Calculated properties

NiPd₃Zn₄As₄ (#215)
functional: DFT (PBEsol)
remark: doubtful
energy of mixing from NiZnAs and PdZnAs in the F-43m structure: -4.755 meV/atom